Computed values

* an N vacancy near the interface of SiO2 on the polar faces of Al0.25Ga0.75N, 5.9 Å into the Al0.25Ga0.75N from interface 2, the N face, (000-1), of Al0.25Ga0.75N against SiO2, at a site bonded to 2 Al + 2 Ga: HSE06 hybrid DFT (remark: one site in one model; this method missed its lab check) isotropic 69Ga hyperfine splitting constant of the atom bearing the most spin density, in the 0 charge state 1352.3 MHz
* Ga replacing As near the interface between an Al2O3 overlayer and cation-terminated In0.5Ga0.5As(001), at 2.6 Å into In0.5Ga0.5As off interface 1, the cation-terminated In0.5Ga0.5As (001) upper face bordering Al2O3, with bonds to 2 Ga and 2 In: HSE06 hybrid DFT (remark: one site in one model; its depth differs with its charge; this method missed its lab check) isotropic 69Ga hyperfine splitting constant of the atom bearing the most spin density, in the +1 charge state 1532.2 MHz
* V_As near the interface of coherently strained In0.5Ga0.5As on InP(001), In0.5Ga0.5As side of interface 2, d = 9.6 Å, NN = 2 Ga + 2 In: HSE06 hybrid DFT (remark: one site in one model; this method missed its lab check) isotropic 69Ga hyperfine splitting constant of the atom bearing the most spin density, in the -2 charge state 805.8 MHz
* Ga vacancy near the Si3N4 interface on both polar faces of Al0.25Ga0.75N, depth 3.2 Å into Al0.25Ga0.75N from interface 1 (metal-face Al0.25Ga0.75N(0001)/Si3N4 interface), bonded to 4 N: HSE06 hybrid DFT (remark: one site in one model; the defect moves or rebonds away from this site; this method missed its lab check) isotropic 69Ga hyperfine splitting constant of the atom bearing the most spin density, in the +2 charge state 147.8 MHz